Computed values

formula & symmetry & system & method & remark & result \\
\hline
wurtzite ZnO & - & substitutional Bi impurity at the Zn site (BiZn) & HSE06 & - & minimum Bi–O interatomic distance in charge state +1 2.17 Å; off-centre displacement of the Bi atom at charge +1 0.05 Å \\
LiRuGa2 & Fm-3m, No. 225 & - & r²SCAN & not checked against measurements & squared Drude plasma energy 45.1 eV² \\
F⁻ production by DEA to gas-phase SFBr with SBr as the neutral fragment & - & - & ωB97M-V//ωB97X-D3(BJ) & not checked against measurements & reaction threshold energy from thermochemistry at 0 K 0.17 eV \\
2H-WSe2 & P63/mmc, No. 194 & vacancy–H complex (v_Se–H_i), 2H polytype, at the measured lattice, charge +1, C3v symmetry, local vibrational mode: the highest of 2 & HSE06 & - & ω_harm 1048 cm⁻¹ \\
AlN(10-10), with one OH on each top Al and one H on each top N, after replacing 2.2 OH per nm² by F & - & 0.93 nm² cell & RPBE//r2SCAN+rVV10 & the starting surface has a lower form & vacuum level shift relative to the unmodified surface, referenced to the electrostatic potential deep in the slab 0.46 eV \\
aqueous cleavage of the Si-Cl bond of Si(OSiH3)3-Cl (a cluster model of SiO2 with leftover Cl) by HF & - & 3 further explicit waters, etchant at 1 mol/L, an alternative to the lowest path found, associative path & r2SCAN-D4/SMD//B3LYP-D4 & this method missed its lab check & maximum Gibbs energy rise from the reactants or any minimum to a later transition state at 25 °C 48.8 kJ/mol \\
monoclinic HfO2(010) sandwiched between Mo(110) electrodes with 5.6 additional O atoms/nm² & - & Mo atom (bonded to 10 Mo at 2.58 to 3.21 Å and 2 Hf at 3.18 to 3.65 Å; 2.0 Å from the defect's centre; in the electrode's outer plane) at an O vacancy (1.9 Å into the monoclinic HfO2(010) from the electrode's outer plane) in a stack & PBEsol ΔSCF on r2SCAN geometries & atoms' shifts narrowly missed their lab check; one small model of the interface & Mo 3d5/2 XPS peak position in binding energy (E_F = 0, calibrated to one measured peak) 227.80 eV; Mo 3d core-electron binding energy (CEBE) minus its mean inside the electrode without the defect -0.38 eV; initial-state part of ΔE_B(Mo 3d) w.r.t. the mean E_B of interior electrode sites with the defect absent -0.29 eV; Mo 3d final-state shift vs. the mean peak position in the electrode interior in the absence of the defect -0.09 eV \\
otherwise H-passivated (110) surface of Si & - & band of the Si-H stretch of SiH bonded to Ge and two Si (one mode per cell) at the reacting site after the step Cl* + H* → HCl(g) (at two bonded surface atoms (Si-Cl and Ge-H)), 1.3 nm² cell & PBEsol & not checked against measurements; the product may have lower forms; rough, from few k-points & per-cell infrared absorption intensity summed over x and y in the surface plane 78 km/mol \\